* BiCuOS (P4/nmm): the study of doping limits (r2SCAN, against HSE06's band edges) EC − EF at the n-type doping limit 0.60 eV
* LaPdIn (P-62m), (11-20) surface: r2SCAN surface energy σ 1.06 J/m^2
* Cd3BeTe4 (P-43m), ion: Cd, by: vacancy, directions: 1: a search for hops corrected in HSE06 (with a learned potential, which alone relaxed some or all structures) HSE06 migration energy for vacancy-mediated Cd diffusion along the most favorable pathway 0.96 eV
* CuHf7Zr8O32 (I-42m): r2SCAN compression modulus 209 GPa
* Ag2CdSiSe4 (I-42m): HSE06+D3 net magnetization 0.00 Bohr magnetons per atom
* Hf24Mo8C32N (Cm), no spin: r2SCAN V/N 11.9 Å³/atom
* Sc3ZrN4 (Pm-3m): r2SCAN net magnetization 0.00 Bohr magnetons per atom
* BiScS3 (Pnma): r2SCAN+rVV10 compression modulus 48 GPa